First-principles data

clinopyroxene magnesium metagermanate by r²SCAN, of the electrons alone, at long wavelengths -> optical anisotropy Δn 0.034, refractive index 1.780 [experiment: MgGeO3 (phase not stated): refractive index = 1.741 (at 589 nm, least principal value)]